Calculated properties

tetragonal ordered Sc0.5Al0.5N (space group P4/mmm), +1% biaxial strain parallel to (001); r²SCAN0; calculated direct band gap 2.932 eV
rhombohedral Mg2Zn3S4Se (space group R3m), uniaxial [11-20] strain of +3%; PBEsol; effective mass of electrons 0.17 mₑ
cubic potassium molybdenum oxide (KMo2O4) (space group Fd-3m); PBEsol (remark: not the ground state; doubtful); average DOS within approximately ±0.4 eV of the Fermi level 0.782 states/eV per atom; spin polarization near the Fermi level 61.45 %; largest atomic spin magnetic moment 1.698 Bohr magnetons
orthorhombic ordered SnS0.5Se0.5 (space group Amm2); rVV10; volume 26.9 A^3/atom
monoclinic HfTiGe2O8 (space group Pm), +2.4% strain along [010], no Poisson relaxation; PBEsol (remark: doubtful); effective mass of electrons 4.48 mₑ
tetragonal niobium tungsten oxide (NbWO4) (space group I-4m2); PBE; volume 11.5 A^3/atom
AuSbAsCl (space group P3m1); PBE+D3(BJ); average DOS within approximately ±0.4 eV of the Fermi level 0.440 states/eV per atom
Ba2Ta2O7 (space group Fd-3m); PBE; effective mass of electrons 0.80 mₑ
cubic PbBF4I (space group F-43m); PBE; average high-frequency dielectric constant 4.692; polarization-averaged long-wavelength refractive index 2.166; birefringence n_∥ − n_⊥ relative to the optic axis 0.000
tetragonal chromium molybdenum oxide (CrMoO6) (space group P4mm); PBEsol; heat of formation -1.75 eV/atom
tetragonal ordered CsI0.5Br0.5 (space group P4/mmm); PBE; heat of formation -1.74 eV/atom
trigonal copper gallium aluminum oxide (Cu2GaAlO4) (space group P-3m1); SevenNet-l3i5 (machine-learned potential); volume 10.8 A^3/atom
orthorhombic CoNiGeSi (space group Pmc2_1), uniaxial [100] strain of +3%; PBEsol; calculated E_g 0.00 eV
monoclinic intermetallic RuIr4Co3 (space group P2); PBE (remark: doubtful); heat of formation 0.06 eV/atom
CdBeSeTe (space group P3m1); HSEsol; calculated E_g 1.99 eV
cubic zinc oxide (space group F-43m), -1.5% biaxial strain parallel to (110); LDA; minimum optical phonon frequency ω_min at the Γ point (imaginary modes negative) 426.9 1/cm
monoclinic MoReC2Se2 (space group P2/m); SevenNet-0 (machine-learned potential) (remark: doubtful: it relaxed to a cell whose proportions differ from the given one's by over 8%; without LO-TO splitting); ω_max(Γ) 765 1/cm
tungsten niobium telluride (WNbTe4), two-dimensional crystal, biaxially strained in plane by +4%; PBEsol; average DOS within approximately ±0.2 eV of the Fermi level 0.673 states/eV per atom; strain energy 28.63 meV/atom; mean in-plane stress (σ_xx + σ_yy)/2 (negative in compression) 2.982 N/m
orthorhombic In2Al2AsPSb2 (space group Pmm2), uniaxial [100] strain of -1.5%; PBE0; calculated E_g 1.32 eV
Mg2AsCl (space group R3m), +2.25% uniaxial strain along [0001]; PW91; strain energy 0.887 meV/atom; uniaxial tensile stress (negative in compression) 0.413 GPa
Li2PbGeTe4 (space group I-4); SevenNet-0+D3(BJ) (machine-learned potential); elastic constant C44 2.74 GPa; ν_VRH 0.448
GaAl5N6 (space group R3), on the lattice of InAl5N6; HSE06; calculated E_g 4.62 eV
LaNiGa2 (space group Cmmm), at 6 GPa; PBEsol; lattice parameter along the a axis 4.123 Å; b lattice parameter 17.18 Å; cell length c 4.089 Å; density ρ 7.731 g/cc; mean nearest-neighbor separation 2.560 Å; minimum first-shell coordination distance d_min of La 3.132 Å
Al2SeS (space group Pmn21); PBE; lattice parameter along the a axis 3.745 Å; b lattice parameter 9.346 Å; cell length c 5.801 Å; density ρ 2.698 g/cc; mean nearest-neighbor separation 2.384 Å; minimum first-shell coordination distance d_min of Se 2.450 Å